Simulation summary

According to the study of a defect (r2SCAN, against HSE06's band edges), nickel substituting for copper (NiCu) in Li₄Cu₆Mg₂As₄S₁₃ in I4̄2m has a defect formation energy E_f (E_F at midgap, most favorable chemical potentials) of 0.88 eV.
At the r²SCAN level, a (210)-oriented surface of manganese iron silicide MnFeSi₂ in P2₁ shows a surface energy γ of 1.9 J/m2.
According to r2SCAN+U, Mg₂₄Zn₄PdV₃O₃₂ in I4/mmm has a ΔE_f of -2.7 eV per atom.
At the r²SCAN level, the Li-Hf-Al compound Li₂HfAl in F4̄3m shows a modulus of rigidity of 32 GPa and a Young's modulus of 80 GPa.